formula, space group, system, functional, result
Sr2N (strontium subnitride), R-3m, -, DFT-LDA, electronic density of states near the Fermi level (within about 0.2 eV) 0.303 states/eV per atom; Fermi-surface average of vF 4.889 10⁵ m/s
CoSbO3, P4mm, +1.6% equibiaxial strain in (001), rev-vdW-DF2, net spin moment 0.00 Bohr magnetons per atom